formula, case, theory, remark, result
amorphous Al2O3 film surface with an areal OH density of 7.2/nm², "reaction [C6H5O3P]H* + MoCl5 → [C6H5O3P]MoCl4* + HCl at a full inhibitor layer of phenylphosphonic acid (bound by PhPO3H2 + OH* → PC6H6O3* + H2O; 3.6 per nm²), less one molecule per cell,, cell footprint 1.11 nm²", rev-vdW-DF2//r2SCAN+rVV10, not checked against measurements; an unconfirmed saddle; one patch of a glass that a learned potential made; the reference layer relaxed to a lower form; the slab has a lower form, apparent activation energy relative to the separated reactants 1.05 eV; Ea from the adsorbed state 1.91 eV
(101) face of α-cristobalite (SiO2) bearing 4.9 single silanol groups per square nanometer, "reaction O-H* + MoCl5 → O-MoCl4* + HCl at a full inhibitor layer of (dimethylamino)trimethylsilane (bound by SiMe3(NMe2) + H* → SiC3H9* + C2H7N; 2.5 per nm²), less one molecule per cell,, cell footprint 1.63 nm²", HSE06-D3(BJ)//r2SCAN+rVV10, not checked against measurements; an unconfirmed saddle, "apparent activation energy relative to the separated reactants -0.27 eV; Ea from the adsorbed state 0.64 eV; change in transition-state energy due to the inhibitor (inhibited − uninhibited, most favorable site on each) 0.80 eV"
pristine W(110), "reaction Ru(EtCp)2 → C14H17Ru* + H* (by C-H scission; Ru(EtCp)2 = bis(ethylcyclopentadienyl)ruthenium) at a full inhibitor layer of butanethiol (bound by BuSH → C4H9S* + ½ H2; 6.1 per nm²), less one molecule per cell,, cell footprint 1.48 nm²", rev-vdW-DF2//r2SCAN+rVV10, not checked against measurements; an unconfirmed saddle; the reference layer relaxed to a lower form, "apparent activation energy relative to the separated reactants 1.19 eV; Ea from the adsorbed state 1.72 eV; change in transition-state energy due to the inhibitor (inhibited − uninhibited, most favorable site on each) 4.64 eV"
pristine Ru(0001), "reaction [C4H9S]* + SiH2(NEt2)2 → NEt2* + [C4H9S]SiH2(NEt2) (SiH2(NEt2)2 = bis(diethylamino)silane) at a full inhibitor layer of butanethiol (bound by BuSH → C4H9S* + ½ H2; 5.7 per nm²), less one molecule per cell,, cell footprint 1.57 nm²", optB88-vdW//r2SCAN+rVV10, "not checked against measurements; from a constrained structure, not a true saddle", apparent activation energy relative to the separated reactants 3.01 eV; Ea from the adsorbed state 3.91 eV
bare TiN(100), "reaction Mo(cht)(CO)3 → C10H7MoO3* + H* (by C-H scission, on the surface's metal atoms; Mo(cht)(CO)3 = tricarbonyl(cycloheptatriene)molybdenum) at a full inhibitor layer of trimethoxy(propyl)silane (bound by Si(nPr)(OMe)3 → SiC5H13O2* + CH3O*; 1.7 per nm²), less one molecule per cell,, 1.78 nm² cell", optB88-vdW//r2SCAN+rVV10, "not checked against measurements; from a constrained structure, not a true saddle", "apparent activation energy relative to the separated reactants -0.07 eV; Ea from the adsorbed state 1.73 eV; change in transition-state energy due to the inhibitor (inhibited − uninhibited, most favorable site on each) 0.38 eV"
amorphous Si3N4 with 4.3 NH2 and 4.3 NH per nm², "reaction N-H* + Ru(tmm)(CO)3 → N-Ru(CO)3(tmm·H)* (Ru(tmm)(CO)3 = tricarbonyl(trimethylenemethane)ruthenium) at a full inhibitor layer of 1,2-ethanedithiol (bound by ethanedithiol + NH2* → C2H5S2* + NH3; 3.4 per nm²), 1.16 nm² cell", ωB97M-V//r2SCAN+rVV10, "not checked against measurements; from a constrained structure, not a true saddle; its edge-sharing tetrahedra may be unusually reactive; one patch of a glass that a learned potential made; the reference layer relaxed to a lower form; the slab has a lower form; the true top may be higher", "apparent activation energy relative to the separated reactants 1.97 eV; change in transition-state energy due to the inhibitor (inhibited − uninhibited, most favorable site on each) 1.42 eV"
pristine Cu(111), "reaction HfCp2Me2 → HfC11H13* + CH3* (HfCp2Me2 = bis(cyclopentadienyl)dimethylhafnium) at a full inhibitor layer of pyridine (bound by pyridine → C5H4N* + ½ H2; 4.7 per nm²), less one molecule per cell,, cell footprint 1.48 nm²", optB88-vdW//r2SCAN+rVV10, "not checked against measurements; a surface atom is drawn up, over an unknown barrier; from a constrained structure, not a true saddle", "apparent activation energy relative to the separated reactants 2.93 eV; Ea from the adsorbed state 3.82 eV; change in transition-state energy due to the inhibitor (inhibited − uninhibited, most favorable site on each) 2.97 eV"
amorphous HfO2 film surface with an areal OH density of 6.7/nm², "reaction HfCl4 → HfCl3* + Cl* at a full inhibitor layer of imidazole (bound by imidazole + OH* → C3H3N2* + H2O; 3.3 per nm²), cell footprint 1.19 nm²", rev-vdW-DF2//r2SCAN+rVV10, "not checked against measurements; from a constrained structure, not a true saddle; one patch of a glass that a learned potential made", "apparent activation energy relative to the separated reactants -1.16 eV; Ea from the adsorbed state 0.76 eV; change in transition-state energy due to the inhibitor (inhibited − uninhibited, most favorable site on each) 0.61 eV"
pristine Mo(110), "reaction MoCl5 → MoCl4* + Cl* at a full inhibitor layer of octylphosphonic acid (bound by OctPO3H2 → PC8H18O3* + ½ H2; 5.9 per nm²), less one molecule per cell,, cell footprint 1.54 nm²", optB88-vdW//r2SCAN+rVV10, "not checked against measurements; from a constrained structure, not a true saddle; the reference layer relaxed to a lower form; the top may be a constrained point on the way into the layer", apparent activation energy relative to the separated reactants 0.81 eV
"native oxide of tungsten, modeled as amorphous WO3 with 4.1 OH per nm²", "reaction O-[C5H13O2Si]* + MoCl5 → O-MoCl4* + [C5H13O2Si]Cl at a full inhibitor layer of trimethoxy(propyl)silane (bound by Si(nPr)(OMe)3 + H* → SiC5H13O2* + CH4O; 2.0 per nm²), less one molecule per cell,, cell footprint 1.46 nm²", HSE06-D3(BJ)//r2SCAN+rVV10, not checked against measurements; an unconfirmed saddle; one patch of a glass that a learned potential made, apparent activation energy relative to the separated reactants 0.23 eV; Ea from the adsorbed state 1.29 eV
hydroxylated hexagonal La2O3(0001) (10.0 OH/nm²), "reaction MoO2Cl2 → MoO2Cl* + Cl* at a full inhibitor layer of aniline (bound by aniline + OH* → C6H6N* + H2O; 3.3 per nm²), less one molecule per cell,, cell footprint 1.20 nm²", HSE06-D3(BJ)//r2SCAN+rVV10, "not checked against measurements; from a constrained structure, not a true saddle; the slab has a lower form; the surface has many forms, and lower ones may exist", "apparent activation energy relative to the separated reactants -1.48 eV; Ea from the adsorbed state 0.24 eV; change in transition-state energy due to the inhibitor (inhibited − uninhibited, most favorable site on each) 1.75 eV"